{"formula": "gaseous Ir(EtCp)(CO)", "case": "name: carbonyl(ethylcyclopentadienyl)iridium", "xc": "ωB97M-V without VV10//ωB97X-D3(BJ)", "remark": "not checked against measurements; a ground state's spin is unsure", "mean static electronic polarizability [Å³]": 19.6}
{"formula": "gaseous ZrCp2Cl2", "case": "name: dichlorobis(cyclopentadienyl)zirconium", "xc": "ωB97M-V without VV10//ωB97X-D3(BJ)", "remark": "not checked against measurements", "mean static electronic polarizability [Å³]": 24.8}
{"formula": "gaseous WOBr4", "case": "name: tetrabromooxotungsten", "xc": "ωB97M-V without VV10//ωB97X-D3(BJ)", "remark": "not checked against measurements", "mean static electronic polarizability [Å³]": 20.6}
{"formula": "gaseous Mo(OMe)4", "case": "name: tetramethoxomolybdenum", "xc": "ωB97M-V without VV10//ωB97X-D3(BJ)", "remark": "not checked against measurements; a ground state's spin is unsure", "mean static electronic polarizability [Å³]": 18.0}
{"formula": "gaseous MgCl(OH)", "case": "name: chloro(hydroxo)magnesium", "xc": "ωB97M-V without VV10//ωB97X-D3(BJ)", "remark": "not checked against measurements", "mean static electronic polarizability [Å³]": 5.83}
{"formula": "gaseous Ga(OEt)", "case": "name: ethoxogallium", "xc": "ωB97M-V without VV10//ωB97X-D3(BJ)", "remark": "not checked against measurements", "mean static electronic polarizability [Å³]": 9.50}
{"formula": "gaseous AlF", "case": "name: aluminium monofluoride", "xc": "ωB97M-V without VV10//ωB97X-D3(BJ)", "remark": "not checked against measurements", "mean static electronic polarizability [Å³]": 5.71}
{"formula": "gaseous SbOBr", "case": "name: bromooxoantimony", "xc": "ωB97M-V without VV10//ωB97X-D3(BJ)", "remark": "not checked against measurements", "mean static electronic polarizability [Å³]": 9.57}
{"formula": "gaseous Cu(O2CH)2", "case": "name: bis(formato)copper", "xc": "ωB97M-V without VV10//ωB97X-D3(BJ)", "remark": "not checked against measurements", "mean static electronic polarizability [Å³]": 8.71}
{"formula": "gaseous AlF(OH)", "case": "name: fluoro(hydroxo)aluminium", "xc": "ωB97M-V without VV10//ωB97X-D3(BJ)", "remark": "not checked against measurements", "mean static electronic polarizability [Å³]": 5.69}
{"formula": "gaseous AlMe(NH3)", "case": "name: ammine(methyl)aluminium", "xc": "ωB97M-V without VV10//ωB97X-D3(BJ)", "remark": "not checked against measurements", "mean static electronic polarizability [Å³]": 12.8}
{"formula": "gaseous SiMe2(NEt2)", "case": "name: (diethylamido)dimethylsilicon", "xc": "ωB97M-V without VV10//ωB97X-D3(BJ)", "remark": "not checked against measurements", "mean static electronic polarizability [Å³]": 17.9}
{"formula": "gaseous SeO2Br", "case": "name: bromodioxoselenium", "xc": "ωB97M-V without VV10//ωB97X-D3(BJ)", "remark": "not checked against measurements", "mean static electronic polarizability [Å³]": 9.36}
{"formula": "gaseous MoH6", "case": "name: molybdenum hexahydride", "xc": "ωB97M-V without VV10//ωB97X-D3(BJ)", "remark": "not checked against measurements", "mean static electronic polarizability [Å³]": 7.31}
{"formula": "gaseous YH", "case": "name: yttrium monohydride", "xc": "ωB97M-V without VV10//ωB97X-D3(BJ)", "remark": "not checked against measurements", "mean static electronic polarizability [Å³]": 18.7}
{"formula": "gaseous LiF", "case": "name: lithium fluoride", "xc": "ωB97M-V without VV10//ωB97X-D3(BJ)", "remark": "not checked against measurements", "mean static electronic polarizability [Å³]": 1.50}
{"formula": "gaseous Ta(SH)3", "case": "name: tris(sulfanyl)tantalum", "xc": "ωB97M-V without VV10//ωB97X-D3(BJ)", "remark": "not checked against measurements; a ground state's spin is unsure", "mean static electronic polarizability [Å³]": 16.8}
{"formula": "gaseous BCl3(py)", "case": "name: trichloro(pyridine)boron", "xc": "ωB97M-V without VV10//ωB97X-D3(BJ)", "remark": "not checked against measurements", "mean static electronic polarizability [Å³]": 17.8}
{"formula": "gaseous TaF3Cl2", "case": "name: dichlorotrifluorotantalum", "xc": "ωB97M-V without VV10//ωB97X-D3(BJ)", "remark": "not checked against measurements", "mean static electronic polarizability [Å³]": 10.2}
{"formula": "gaseous CBr3I", "case": "name: tribromoiodomethane", "xc": "ωB97M-V without VV10//ωB97X-D3(BJ)", "remark": "not checked against measurements", "mean static electronic polarizability [Å³]": 16.4}
{"formula": "gaseous TaF5(AsH3)", "case": "name: (arsine)pentafluorotantalum", "xc": "ωB97M-V without VV10//ωB97X-D3(BJ)", "remark": "not checked against measurements", "mean static electronic polarizability [Å³]": 10.9}
{"formula": "gaseous MoO2MeCl", "case": "name: chloro(methyl)dioxomolybdenum", "xc": "ωB97M-V without VV10//ωB97X-D3(BJ)", "remark": "not checked against measurements", "mean static electronic polarizability [Å³]": 10.6}
{"formula": "gaseous W(CO)4(NH3)", "case": "name: amminetetracarbonyltungsten", "xc": "ωB97M-V without VV10//ωB97X-D3(BJ)", "remark": "not checked against measurements", "mean static electronic polarizability [Å³]": 18.7}
{"formula": "gaseous AuCl(C2H4)", "case": "name: chloro(ethylene)gold", "xc": "ωB97M-V without VV10//ωB97X-D3(BJ)", "remark": "not checked against measurements", "mean static electronic polarizability [Å³]": 10.7}
{"formula": "gaseous Cu(acac)(NCMe)", "case": "name: (acetonitrile)(acetylacetonato)copper", "xc": "ωB97M-V without VV10//ωB97X-D3(BJ)", "remark": "not checked against measurements", "mean static electronic polarizability [Å³]": 19.4}
{"formula": "gaseous HfClBr", "case": "name: bromochlorohafnium", "xc": "ωB97M-V without VV10//ωB97X-D3(BJ)", "remark": "not checked against measurements; spin-contaminated", "mean static electronic polarizability [Å³]": 13.5}
{"formula": "gaseous Al(OH2)", "case": "name: aquaaluminium", "xc": "ωB97M-V without VV10//ωB97X-D3(BJ)", "remark": "not checked against measurements; a structure keeps a stray imaginary mode", "mean static electronic polarizability [Å³]": 14.6}
{"formula": "gaseous NiOI", "case": "name: iodooxonickel", "xc": "ωB97M-V without VV10//ωB97X-D3(BJ)", "remark": "not checked against measurements", "mean static electronic polarizability [Å³]": 10.3}
{"formula": "gaseous SiMe2(OSiH3)", "case": "name: dimethyl(siloxo)silicon", "xc": "ωB97M-V without VV10//ωB97X-D3(BJ)", "remark": "not checked against measurements", "mean static electronic polarizability [Å³]": 13.0}
{"formula": "gaseous AlCl2Br", "case": "name: bromodichloroaluminium", "xc": "ωB97M-V without VV10//ωB97X-D3(BJ)", "remark": "not checked against measurements", "mean static electronic polarizability [Å³]": 10.6}
{"formula": "gaseous Zr(NH2)3(NMe2)", "case": "name: triamido(dimethylamido)zirconium", "xc": "ωB97M-V without VV10//ωB97X-D3(BJ)", "remark": "not checked against measurements", "mean static electronic polarizability [Å³]": 16.2}
{"formula": "gaseous CoCl2(NMe3)", "case": "name: dichloro(trimethylamine)cobalt", "xc": "ωB97M-V without VV10//ωB97X-D3(BJ)", "remark": "not checked against measurements", "mean static electronic polarizability [Å³]": 15.1}